First-principles data

compound  space group  functional  result
Ba₃O  No. 67  DFT-r2SCAN  formation energy -1.38 eV per atom
CaAl12O19  P63/mmc  G0W0 from r²SCAN, before the exciton  theoretical G0W0 band gap without excitonic effects 7.82 eV